| crystal | symmetry | method | remark | bulk modulus [GPa] |
|---|---|---|---|---|
| tetragonal LaScGa$_{2}$ | No. 123 | PBEsol | - | 71 |
| hexagonal MgZnAl | No. 189 | PBEsol | - | 66 |
| tetragonal Mg$_{4}$VO$_{5}$ | No. 87 | PBEsol | not the ground state | 166 |
| tetragonal Pt$_{5}$Sn$_{2}$ | No. 123 | HSE06 | - | 195 |
| monoclinic NiPdPt$_{6}$Ge$_{4}$ | No. 6 | PBEsol | doubtful: it relaxed to a cell whose proportions differ from the given one's by over 8% | 190 |
| tetragonal La$_{3}$ScCo$_{4}$Ge$_{2}$Si$_{2}$ | No. 107 | MACE-MPA-0 (machine-learned potential) | doubtful: it relaxed to a cell whose proportions differ from the given one's by over 8% | 64 |
| Pd2Cu3Ag2 | Cm | PET-OMat-S (machine-learned potential) | - | 129 |
| monoclinic LaYFe$_{2}$CSi$_{2}$ | No. 8 | HSE06 | - | 111 |